Simulation summary

According to HSE, BaSbO3 in C2/m (ε_[001] = +2.25%, uniaxial) has a longest distance from Sb to its first shell of neighbours of 2.266 Å and a mean transverse strain of -0.682 %. At the GGA-PBEsol level, MgTl2H4 in I4/mmm shows a density of 7.127 g/cm³, a mean distance to the nearest neighbour of 2.181 Å, a lattice constant a of 3.918 Å, a lattice constant c of 13.27 Å and a mean distance from the Tl site to its 9 nearest neighbours of 2.759 Å.